rhombohedral As2PoTe2 (R-3m, #166)
functional: r2SCAN+D4
theoretical lowest direct bandgap: 0.19 eV

orthorhombic Ba2Mn2P3H (Cmcm, #63)
functional: hybrid DFT (HSE06)
theoretical lowest direct bandgap: 1.69 eV